Computed values

orthorhombic La2ThSe5 in Pnma, orthorhombic | r2SCAN+rVV10 | quadrupole coupling size (Th) 1101 MHz | highest NQR line (Th) 322 MHz
monoclinic SrCuSbSe3 in P2_1/m, monoclinic | r2SCAN+rVV10 | quadrupole coupling size (Cu) 10.3 MHz | highest NQR line (Cu) 5.18 MHz | field gradient Vzz (Sb) -5.55 ×10²¹ V/m² | field gradient's asymmetry (Sb) 0.22 | quadrupole coupling size (Sb) 72.9 MHz | highest NQR line (Sb) 21.7 MHz